At the ωB97M-V/SMD//B3LYP-D4 level, the cleavage of the Hf–O bond by aqueous HF2⁻ in the Hf(OH)3-OHf(OH)3 cluster model of HfO2 (explicit solvation by 4 further H2O, 1 mol dm⁻³ etchant, mechanism in which the metal first coordinates the new ligand) (remark: this method missed its lab check; includes the metal's uptake of water; the metal may hold too few waters; forms with a further bridge, which can be much lower, were left out) shows an electronic energy of the reactant complex relative to the separated reactants of -209.2 kJ/mol, an electronic energy of the first transition state relative to the separated reactants (Hf-F forms) of -179.3 kJ/mol, an electronic energy of the first intermediate relative to the separated reactants (with the bond whole and a new group other than water on the metal) of -232.7 kJ/mol, an electronic energy of the second transition state relative to the separated reactants (Hf-F forms) of -199.1 kJ/mol, an electronic energy of the second intermediate relative to the separated reactants (with the bond whole and a new group other than water on the metal) of -269.7 kJ/mol and an electronic energy of the third transition state relative to the separated reactants (Hf-O breaks) of -216.7 kJ/mol.